Calculated properties

## orthorhombic Ba2TiRuO6 in Amm2, (001) biaxial strain, ε = +1.5%
MACE-MPA-0 (machine-learned potential) results
strain energy per atom: 5.252 meV/atom
direction-averaged in-plane stress σip (positive for tension): 4.085 GPa